DFT results

RPBE run on Ge4Ni3Rh(001) surface [No. 11], spin-restricted finished: surface energy = 1.23 J/m2
DFT (r2SCAN) run on AsGe2Pd8(40-1) surface [No. 12] finished: surface energy = 1.31 J/m2
r2SCAN+rVV10 run on Sr2WO5 [Pnma] finished: shear modulus = 62 GPa, Young's modulus = 155 GPa
r2SCAN+U run on Li4MnW3O12 [P2] finished: theoretical least direct gap = 2.16 eV, theoretical band gap with spin-orbit coupling = 1.97 eV
DFT (r2SCAN) run on Ta3Al2N [P4132], interstitial C (remark: with the framework broken) finished: binding energy of one added C atom = -2.69 eV
r2SCAN, for its lowest face run on La5Si4 [No. 92] finished: surface energy = 0.91 J/m², work function = 2.72 eV
DFT (r2SCAN) run on AgBi3Pd12 [No. 123] finished: energy of formation = -0.20 eV/atom
r2SCAN+rVV10 run on AuO6Sc3(110) surface [No. 2] finished: ionization energy = 6.71 eV